Calculated properties

r²SCAN+rVV10 gives Na3BiPu2Se6 (C2/m) an EFG V$_{zz}$ (Bi) of -7.05 ×10²¹ V/m², a (V$_{xx}$ − V$_{yy}$)/V$_{zz}$ at the Bi site of 0.07, a magnitude of the Bi quadrupole coupling constant of 71.9 MHz and a maximum bismuth nuclear quadrupole resonance (NQR) frequency of 12.0 MHz.